formula & system & method & remark & segregation energy from the same sort of site in bulk NiAl (negative if bound) (most stable site) [eV] \\
\hline
Σ9 (221)[1$\bar{1}$0] symmetric tilt grain boundary in CsCl-type NiAl doped with interstitial fluorine & 1.35 solute atoms per nm² & r²SCAN & not checked against measurements; a lower structure may exist & -2.27 \\